| Crystal | Symmetry | Case | Method | Remark | Result | observed |
|---|---|---|---|---|---|---|
| HfAl2O5 | #55 | - | r²SCAN | - | volume per atom 9.6 Å³/atom | - |
| Tl3InO6 | R-3 | - | the study of doping limits (r2SCAN, against HSE06's band edges) | - | n-type doping limit below the CBM -2.50 eV; VBM-referenced Fermi energy at the hole-doping limit 1.23 eV | - |
| Ga28Fe3ZnN32 | #156 | (11-20)-oriented surface | GGA-PBEsol | - | E_surf 1.75 J/m^2 | - |
| CdPbI4 | #62 | (201)-oriented surface | r2SCAN+rVV10 | perhaps lowered by a distortion | E_surf 0.21 J/m^2 | - |
| Fe3MnAs8 | #10 | - | r²SCAN | - | modulus of elasticity in shear 94 GPa; elastic modulus (E) 218 GPa | - |
| ordered Hf0.25Zr0.75O2 | #121 | - | r²SCAN | - | r2SCAN-calculated ε_inf 4.99 | - |
| BaTiO3 | R-3 | - | HSE | - | ΔEf -3.11 eV atom⁻¹ | BaTiO3 (P4mm): formation enthalpy -1659.8 kJ/mol, or -3.4405 eV/atom (298 K) |
| Y2Cs3I9 | #164 | - | r²SCAN | - | modulus of elasticity in shear 6 GPa; elastic modulus (E) 16 GPa | - |
| CdIn2SnAs4 | I-42m | - | r2SCAN+rVV10 | - | net magnetic moment μ 0.00 Bohr magnetons per atom | - |
| SnLa2O5 | #62 | (010)-oriented surface | r²SCAN | - | E_surf 0.96 J/m^2 | - |
| ReMoCsO7 | #9 | (010)-oriented surface | r2SCAN+U+rVV10 | - | IP 6.18 eV | - |
| Ir3Os2Nb3 | #86 | - | r²SCAN | - | bulk modulus 298 GPa | - |
| GaIrNiSrGe | #129 | (100)-oriented surface | r²SCAN | on (100), next to Ir | kinetic barrier to dissociative adsorption of CH4 gas with the r2SCAN meta-GGA 0.91 eV; kinetic barrier to dissociation of surface-bound CH4 with the r2SCAN meta-GGA 1.09 eV; ETS(CH4 dissociation, r²SCAN) 0.91 eV; CH4 dissociated-state energy with the fragments next to each other (r2SCAN meta-GGA) 0.38 eV | - |
| BiTaO4 | Pnna | - | HSE | - | net magnetic moment μ 0.00 Bohr magnetons per atom | - |
| RuZrRhScTe2 | #160 | - | r²SCAN | - | modulus of elasticity in shear 59 GPa; elastic modulus (E) 154 GPa | - |
| Pb2Rh | #140 | - | r²SCAN | - | net magnetic moment μ 0.00 Bohr magnetons per atom | - |